Calculated properties

hydroxylated α-cristobalite SiO$_2$(101) (single silanols, 4.9 OH/nm²), band of the symmetric C-H stretch of CH3 bonded to N (4 modes per cell) at the reacting site after the step Hf-O-H* + SiH(NMe2)3 → Hf-O-SiH(NMe2)2* + HNMe2 (earlier: HfCl4 binds at O-H and loses Cl as HCl, then H2O replaces the grafted group's Cl with OH, releasing HCl (three times)), A$_{cell}$ = 1.6 nm² by PBEsol (remark: such values missed their lab check in r2SCAN+rVV10; the product may have lower forms) => harmonic wavenumber (intensity-weighted mean) 2904 cm-1
cubic diindium trioxide, complex formed by a substitutional silicon impurity at the indium site and a substitutional aluminum impurity at the indium site, charge +1, C1 symmetry, local vibrational mode: the highest of 8 found about its light atoms, mainly a stretch of O-Si by r2SCAN (remark: its lab check passed, but had no case like this; the structure may be metastable in r2SCAN; the defect has a further local mode, which wasn't calculated) => harmonic wavenumber 803 cm-1, harmonic wavenumber (³⁰Si in place of ²⁸Si at the defect's Si) 791 cm-1, harmonic wavenumber (¹⁸O in place of ¹⁶O at an O 1.67 Å from the defect's Si) 791 cm-1
bare ruthenium (0001) substrate, band of the umbrella of CH3 bonded to three Ru (one mode per cell) at the reacting site after the step GaMe3 → GaMe2* + Me*, A$_{cell}$ = 1.0 nm² by r2SCAN+rVV10 (remark: such values missed their lab check in r2SCAN+rVV10; the product may have lower forms) => harmonic wavenumber 1183 cm-1, harmonic wavenumber with D in place of H 889 cm-1
zinc-blende ZnS(110) slab bearing two intact H$_2$S, one SH and one H for every three surface Zn atoms, band of the rock of SH2 bonded to Zn (mixed with the wag of SH2 bonded to Zn; the higher in wavenumber of 2 such; one mode per cell) at the reacting site after the step S-H* + HfCl4 → S-HfCl3* + HCl, A$_{cell}$ = 1.2 nm² by r2SCAN+rVV10 (remark: the product may have lower forms) => harmonic wavenumber 638 cm-1, harmonic wavenumber with D in place of H 458 cm-1
bare Mo(110), band of the rock of CH3 bonded to Ga (the lower in wavenumber of 2 such; one mode per cell) at the reacting site after the step GaMe3 → GaMe2* + Me*, 1.1 nm² cell by PBEsol (remark: such values missed their lab check in r2SCAN+rVV10; the product may have lower forms) => harmonic wavenumber 668 cm-1
4H-carborundum, complex formed by a substitutional magnesium impurity at the silicon site and a substitutional chlorine impurity at the carbon site, 4H polytype, charge +1, Cs symmetry, local vibrational mode: the only one, mostly of atoms other than the defect's Mg by RPBE at r2SCAN's lattice (remark: the structure may be metastable in r2SCAN; may lie within the host's longitudinal optical band) => harmonic wavenumber 959 cm-1
zincblende gallium monophosphide, complex formed by a substitutional oxygen impurity at the phosphorus site and a substitutional nitrogen impurity at the phosphorus site, charge +1, Cs symmetry, local vibrational mode: the 5th highest of 6 by r2SCAN (remark: may lie within the host's longitudinal optical band) => harmonic wavenumber 421 cm-1, harmonic wavenumber (¹⁸O in place of ¹⁶O at the defect's O) 404 cm-1
Si$_{0.5}$Ge$_{0.5}$(100) with OH on the Si atom and H on the Ge atom of every dimer, alternating sides along the row, band of the O-H stretch of OH bonded to Si (one mode per cell) at the reacting site after the step O-H* + Hf(NMe2)4 → O-Hf(NMe2)3* + HNMe2, A$_{cell}$ = 1.2 nm² by r2SCAN+rVV10 (remark: one random arrangement of the alloy; the product may have lower forms) => harmonic wavenumber 3788 cm-1, anharmonic wavenumber (Morse estimate) 3597 cm-1, harmonic wavenumber with D in place of H 2758 cm-1
wurtzite gallium mononitride, complex formed by a substitutional boron impurity at the gallium site and a substitutional arsenic impurity at the nitrogen site, charge 0, Cs symmetry, local vibrational mode: the highest of 5 by r2SCAN => harmonic wavenumber 837 cm-1, harmonic wavenumber (¹⁰B in place of ¹¹B at the defect's B) 865 cm-1
Si(100)-(2×1), with one NH2 and one H on each dimer, and every NH2 on the same side of the row, band of the scissor of NH2 bonded to Hf and Si (one mode per cell) at the reacting site after the step N-H* + Hf(NEtMe)4 → N-Hf(NEtMe)3* + HNEtMe, 1.2 nm² cell by PBEsol (remark: the product may have lower forms) => harmonic wavenumber 1496 cm-1
(0001) surface of β-Si$_3$N$_4$ bearing 6.0 NH$_2$ and 6.0 NH per square nanometer, band of the symmetric Mo-F stretch of F bonded to Mo (mixed with the motion of the slab's own bonds; one mode per cell) at the reacting site after the step N-H* + MoF6 → N-MoF5* + HF, A$_{cell}$ = 1.5 nm² by r2SCAN+rVV10 (remark: such values missed their lab check in r2SCAN+rVV10; other bonds also changed, which the equation doesn't show; the product may have lower forms; less sure, as it couples to atoms that were held) => harmonic wavenumber 648 cm-1
amorphous InGaZnO$_4$ slab bearing 6.9 OH per square nanometer of surface, band of the Al-O stretch of OH bonded to Al, Ga and In (mixed with the Ga-O stretch of O bonded to Al, Ga and In; 2 modes per cell) at the reacting site after the step O-H* + O-AlMe2* → (O)2AlMe* + CH4 (earlier: AlMe3 monomer binds at O-H and loses Me as CH4), A$_{cell}$ = 1.2 nm² by PBEsol (remark: such values missed their lab check in r2SCAN+rVV10; one small patch, and a learned potential made the glass; another conformer than in r2SCAN+rVV10; the product may have lower forms) => harmonic wavenumber (intensity-weighted mean) 578 cm-1
tungstenite (tungsten(IV) sulfide) (P6$_3$/mmc), complex formed by a substitutional carbon impurity at the sulfur site and a substitutional carbon impurity at the sulfur site, 2H polytype, at the measured lattice, charge 0, D3h symmetry, local vibrational mode: the 2nd highest of 5, shared by the defect's C and C by HSE06 => harmonic wavenumber 715 cm-1
rhombohedral perovskite lanthanum aluminium oxide, complex formed by the hydrogen interstitial and a substitutional hafnium impurity at the aluminum site, charge 0, C1 symmetry, local vibrational mode: the 2nd highest of 3 found about its light atoms by PBEsol at r2SCAN's lattice => harmonic wavenumber 1435 cm-1
cubic gallium monoarsenide, complex formed by a substitutional beryllium impurity at the gallium site and arsenic on the gallium site, charge 0, Cs symmetry, local vibrational mode: the 2nd highest of 3 by r2SCAN => harmonic wavenumber 477 cm-1, harmonic wavenumber (64-site cell, one k-point) 490 cm-1
bare iridium (111) substrate, band of the Mo-Cl stretch of Cl bonded to Mo (one mode per cell) at the reacting site after the step MoO2Cl2 → MoOCl2* + O*, A$_{cell}$ = 1.0 nm² by rev-vdW-DF2 (remark: such values missed their lab check in r2SCAN+rVV10; the product may have lower forms) => harmonic wavenumber 401 cm-1